At the ωB97M-V//ωB97X-D3(BJ) level, the gas-phase ion-pair formation e⁻ + NbOBr2 → NbBr2⁺ + O⁻ + e⁻ (remark: not checked against measurements; unsure, as CCSD(T) disagrees) shows a thermochemical threshold energy at 0 K of 13.69 eV. At the optB88-vdW//rev-vdW-DF2 level, AlH3(N(CH3)3) adsorbed on Al/Ni-terminated NiAl(110) precovered with 3.2 CH2CHCH2 per nm² (0.94 nm² cell) (remark: the same calculation in rev-vdW-DF2 missed its lab check on clean surfaces) shows an adsorption energy (negative if bound) of -1.44 eV and a change in adsorption energy from the clean surface (positive if weaker) of 0.39 eV. According to rev-vdW-DF2, an ordered monolayer of the phosphonic acid C8H19O3P (R-PO(OH)2 → RPO3H* + ½ H2, R = octyl) on bare Ag(111) surface (molecular coverage 4.63 nm⁻², 1 per periodic cell) (remark: this kind of calculation missed its lab check; such changes were mostly too negative) has a change in work function on coating of -0.81 eV. According to HSE06-D3(BJ) on r2SCAN+rVV10 geometries, a bilayer of GaSe-type In2SSe (Se-In-In-S from the bottom) on InSe in AbbA AbbA stacking (stacking listed bottom to top, anions in uppercase, layers strained to a common in-plane lattice constant) (remark: not checked against measurements) has an electrostatic potential step (vacuum above minus below) of -181.9 mV. At the harmonic transition-state theory on rev-vdW-DF2 level, the Langmuir–Hinshelwood step cyclo[CH2CHCHCHCHCHCHCH](a) + O(a) → cyclo[CCHCH2CHCHCHCHCH](a) + OH(a) over Cu(111) (remark: this method missed its lab check on barriers) shows a log10 of the forward rate constant in s⁻¹ (200 °C, per site at unit coverages) of 4.2, a log10 of the forward rate constant in s⁻¹ (300 °C, per site at unit coverages) of 5.8, a log10 of the forward rate constant in s⁻¹ (400 °C, per site at unit coverages) of 6.9 and a log10 of the backward rate constant in s⁻¹ (300 °C, per site at unit coverages) of 7.3. At the LAK ΔSCF on r2SCAN geometries level, a Ga atom (neighbours O at 1.81, 1.83 and 1.86 Å; H at 1.66 Å; nearest metal Zn at 3.02 Å; 1.63 Å from the defect) at an O vacancy holding one H (charge +1; as H on metal; the missing O was bonded to 1 In, 1 Ga and 1 Zn; nearest metals Ga at 1.6 Å, Zn at 2.0 Å, In at 2.4 Å, Zn at 3.5 Å and Zn at 3.7 Å) in amorphous In-Ga-Zn-O (In:Ga:Zn = 2:1:2) (remark: not checked against measurements; a learned potential made the glass; without the cell's charged background, about 0.2 eV higher per unit of positive charge) shows a core-level Ga 2p binding-energy shift (relative to its element's mean in the defect-free film) of 0.40 eV. According to HSE06+rVV10 on r2SCAN+rVV10 geometries, one V adatom on free-standing monolayer 1H-MoS2 with a 21.8° pentagon-heptagon tilt boundary containing Mo-Mo bonds (remark: not checked against measurements; leaving the opening costs more) has a barrier to pass through the sheet from where it lands of 0.84 eV. At the rev-vdW-DF2 level, surface-bound Al(N(CH3)2)2 on Al3Sc (111), Al/Sc-terminated (remark: this method missed its lab check) shows a formation energy (against Al(s), CH4(g), NH3(g) and H2(g)) of 1.86 eV. At the DFT (PBEsol) level, the band of the antisymmetric C-H stretch of CH3 bonded to N (the 2nd highest in wavenumber of 3 such; one mode per cell) at the reacting site after the step N-H* + HfCp(NMe2)3 → N-Hf(C5H5)(NMe2)2* + HNMe2 on β-Si3N4(0001) with surface densities of 6.0 nm⁻² for NH2 and 6.0 nm⁻² for NH (1.5 nm² surface cell) (remark: such values missed their lab check in r2SCAN+rVV10; the product may have lower forms) shows a harmonic wavenumber of 2988 cm-1. At the RPBE-D3//r2SCAN+rVV10 level, GeH4 adsorbed on Si(110), with one H on each top Si atom (coverage 0.80 per nm², intact) (remark: not checked against measurements) shows an adsorption energy (negative if bound) of -0.15 eV. According to r2SCAN+rVV10, a free-standing (112) film of 2 cation layers cut from anatase (I41/amd) TiO2 (bare) (remark: not checked against measurements; these methods wrongly put other TiO2 phases below rutile) has an energy of the crystal that it was cut from relative to the bulk rutile (P42/mnm) phase of -4.3 meV per cation. According to ωB97M-V/C-PCM//B3LYP-D4, aqueous Ti-O scission with OH⁻ as the etching species (Ti(OH)3-OTi(OH)3 cluster for TiO2) (with 3 extra water molecules treated explicitly, 1 mol L⁻¹ etchant, via hydrolysis) (remark: this method missed its lab check; the change with temperature is unreliable; the metal has fewer neighbors than in many solids, so may react far more easily than its film; the metal may hold too few waters; ωB97M-V's barriers on metals are below measured ones; forms with a further bridge, which can be much lower, were left out) has a log10 of the Eyring rate per bond in s⁻¹ (80 °C, 1 mol/L of etchant) of 7.7. At the optB88-vdW//rev-vdW-DF2 level, the reaction SiHN(C(CH3)(NCH3))(CH3)* → Me-amd* + SiH* on Sc/Si-terminated ScSi(010) (axes c < a < b) (Me-amd: N,N'-dimethylacetamidinate) (remark: the same calculation in rev-vdW-DF2 missed its lab check; the program warned about an electronic state) shows an activation barrier from the adsorbed reactant of 0.03 eV. At the DD-PBE0 + transition-state theory with r2SCAN prefactors level, vacant O site in amorphous In–Ga–Zn oxide (In:Ga:Zn = 4:1:1) (average of all samples) (remark: a learned potential made the glass; not checked against measurements) shows a log10 of the defect's diffusivity in cm²/s (charge +2, at 100 °C) of -19.7, a log10 of the defect's diffusivity in cm²/s (charge +2, at 200 °C) of -15.8, a log10 of the defect's diffusivity in cm²/s (charge +2, at 300 °C) of -13.2 and a log10 of the defect's diffusivity in cm²/s (charge +2, at 400 °C) of -11.5. According to rev-vdW-DF2, CH3C overlayer on Ti5Si3(0001) with both Si and Ti exposed (supercell area of 1.44 nm²) (remark: the program warned about an electronic state) has a work function (0.7 per nm²) of 4.33 eV, a mean Bader charge per adsorbate (0.7 per nm²) of -1.23 e, a work function (2.8 per nm²) of 3.74 eV, a mean Bader charge per adsorbate (2.8 per nm²) of -1.40 e, a work function (5.6 per nm²) of 3.23 eV and a mean Bader charge per adsorbate (5.6 per nm²) of -1.52 e. According to r2SCAN+rVV10//rev-vdW-DF2, Ru(tmm)(CO)3 adsorbed on Ru(0001) precovered with 7.5 H per nm² (1.59 nm² cell, tmm: trimethylenemethane) (remark: the same calculation in rev-vdW-DF2 missed its lab check on clean surfaces; an adsorbed state may be short-lived) has an adsorption energy (negative if bound) of -3.67 eV and a change in adsorption energy from the clean surface (positive if weaker) of 0.33 eV. According to HSE06 on r2SCAN geometries, an O atom (bonded to 3 In and 1 Zn; 3.72 Å from the defect) at an O vacancy (charge +2; the missing O was bonded to 2 In, 1 Ga and 1 Zn; nearest metals In at 2.0 Å, Zn at 2.3 Å, Ga at 2.3 Å, In at 2.7 Å and In at 3.4 Å) in amorphous In-Ga-Zn oxide (In:Ga:Zn = 4:2:3) (remark: such values missed their lab check; a learned potential made the glass; the structure isn't a minimum in HSE06; the sign means little, as η is near 1) has a quadrupole coupling C_Q of ¹⁷O of 1.85 MHz. According to scalar-relativistic MP2, the Cu + Rb system (two neutral atoms in free space) (lowest electronic state found, relative to the separated-atom limit) (remark: not checked against measurements) has an interaction energy (0.8 Å apart) of 308.6 eV, an interaction energy (0.9 Å apart) of 181.7 eV, an interaction energy (1 Å apart) of 111.5 eV, an interaction energy (1.1 Å apart) of 70.25 eV, an interaction energy (1.2 Å apart) of 44.77 eV and an interaction energy (1.3 Å apart) of 28.55 eV. At the ωB97X-D3(BJ) level, the transition state of the gas-phase silylation Nb((CH3)3CN)(N(CH3)2)3 + SiH4 → Nb((CH3)3CN)(N(CH3)2)2(SiH3) + HN(CH3)2 (along the singlet reaction coordinate) shows a Nb-N distance (breaking bond) of 2.14 Å, a Nb-N Mayer bond order (breaking bond) of 0.54, a H-Si distance (breaking bond) of 2.00 Å, a H-Si Mayer bond order (breaking bond) of 0.64, a Nb-Si distance (forming bond) of 4.05 Å and a Nb-Si Mayer bond order (forming bond) of 0.13. According to HSE06 ΔSCF, the mean line of the regular O atoms inside the amorphous Al2O3 in a stack of non-crystalline Al2O3 layer over a non-crystalline InGaZnO4 underlayer (remark: one small model of the interface; the band offset between the layers probably has the wrong sign) has a core-level O 1s binding-energy shift (relative to the mean line inside the amorphous InGaZnO4) of 0.48 eV. According to r2SCAN with a full core hole, an O atom (neighbours In at 2.05 Å (which has 6 O), In at 2.12 Å (5 O), In at 2.13 Å (6 O)) in amorphous InGaZnO4 (a-InGaZnO4) (defect-free, melt-quenched sample 6, broadened by 1 eV, energy scale aligned to the experimental peak of ZnO) (remark: such values missed their lab check; a learned potential made the glass) has an onset of the O K-edge absorption (where the cross-section reaches 0.25 Mb) of 531.32 eV, a centroid of the O K-edge absorption (over 528 to 548 eV) of 538.33 eV, a peak energy of the O K-edge absorption (1st of 4 peaks) of 532.7 eV, a peak energy of the O K-edge absorption (2nd of 4 peaks) of 534.8 eV, a peak energy of the O K-edge absorption (3rd of 4 peaks) of 537.8 eV and a peak energy of the O K-edge absorption (4th of 4 peaks) of 546.8 eV. According to PW6B95-D3(BJ)//ωB97X-D3(BJ), the product complex of the gas-phase ligand exchange Al(CH3CH(CH3)O)(CH3)2 + SiH2Cl2 → Al(CH3CH(CH3)O)(CH3)Cl + SiH2ClCH3 (singlet state) (remark: not checked against measurements) has an enthalpy at 298 K relative to the separated reactants of -124.0 kJ/mol. At the ωB97M-V/SMD//B3LYP-D4 with 12 explicit outer waters level, the aqueous equilibrium [Cd(NO3)(H2O)5]⁺ ⇌ [Cd(NO3)(OH)(H2O)4] + H⁺ (ligand, in any protonation state: nitrate) (remark: this method missed its lab check; the method's mean absolute error on like measurements is 1.6 log units; a species may have a lower form) shows a pKa at 25 °C of 10.5 and a standard Gibbs energy of reaction at 25 °C of 59.8 kJ/mol. According to r2SCAN+rVV10, an orthorhombic (Pca2_1) Hf0.5Zr0.5O2(001) ferroelectric capacitor with Mo(110) electrodes at zero bias (8 cation planes thick, ordered alloy, bcc Mo strained to fit the film, abrupt single-domain model, polarization counted from cubic fluorite, with W in place of all the outermost cations and 1 O added for each outermost cation at its top interface, polarized away from the top interface, planes counted from the interface that the polarization points away from) (remark: not checked against measurements; the film became distorted at an interface) has an out-of-plane polar cation-anion offset in cation plane 7 of 0.24 Å.